Computed values

With rev-vdW-DF2, we obtain for the band of the rock of CH3 bonded to N (mixed with the bend of NH bonded to Hf and N; the lower in wavenumber of 2 such; one mode per cell) at the reacting site after the step O-HfCl3* + Me2NNH2 → O-HfCl2(NHNMe2)* + HCl (earlier: HfCl4 binds at O-H and loses Cl as HCl) on α-cristobalite SiO₂(101) surface with 4.9 single silanol groups per nm² (cell area 1.6 nm²) (remark: such values missed their lab check in r2SCAN+rVV10; the product may have lower forms) a harm. freq. of 1117 1/cm.